First-principles data

With binary-encounter-Bethe (BEB) theory on G0W0 levels//ωB97X-D3(BJ), we obtain for gaseous Ir(SiH3)(CO)4 (name: tetracarbonyl(silyl)iridium) (remark: not checked against measurements) an electron-impact ionization rate coefficient (Maxwellian electrons, kT = 2 eV) of 5.7e-16 m³/s, an electron-impact ionization rate coefficient (Maxwellian electrons, kT = 3 eV) of 4.3e-15 m³/s, an electron-impact ionization rate coefficient (Maxwellian electrons, kT = 5 eV) of 2.7e-14 m³/s and an electron-impact ionization rate coefficient (Maxwellian electrons, kT = 10 eV) of 1.4e-13 m³/s.
Calculations on interstitial O near SiO<sub>2</sub> on Si-strained Si<sub>0.75</sub>Ge<sub>0.25</sub>(001) (1.8 Å into the Si0.75Ge0.25 from interface 1, bonded to 2 Si at charge 0, bonded to 2 Si at charge -2, Fermi level at the VBM of Si0.75Ge0.25, against O2 molecules) with DFT (r2SCAN) (remark: one site in one model; the defect moves or rebonds away from this site; not checked against measurements) yield a formation energy (charge 0) of -3.95 eV.